{"compound": "amorphous phase of TiO2", "system": "reaction Ti-O + NH3 → Ti-NH2 + H-O of one molecule with one Ti-O bond, at one 1.92 Å bond picked as typical, with the attacked Ti bonded to 6 O, and the leaving O to 3 Ti at angles of 97° and 155° to the bond", "method": "r2SCAN on r2SCAN+rVV10 geometries", "remark": "barely checked against measurements; a learned potential made the glass; other bonds change too; probably about 0.2 eV too low, to judge by coupled cluster on molecules; the search is unsure in glasses with a metal; the attacked bond doesn't fully break", "transition-state energy (relative to the free gas and the empty glass) [eV]": 2.41, "activation barrier (from the molecule's lowest state beside the bond) [eV]": 0.51}
{"compound": "antipolar orthorhombic (Pbca) HfO2 with Sm on 18.8% of the cation sites and compensating vacancies on 4.69% of the O sites", "system": "stress-free, one quasi-random Hf26Sm6O61 cell", "method": "LDA", "remark": "not checked against measurements; a more distorted form of the stress-free antipolar phase is lower", "shortest edge of the pseudocubic cell [Å]": 5.066, "middle edge of the pseudocubic cell [Å]": 5.092, "longest edge of the pseudocubic cell [Å]": 5.184}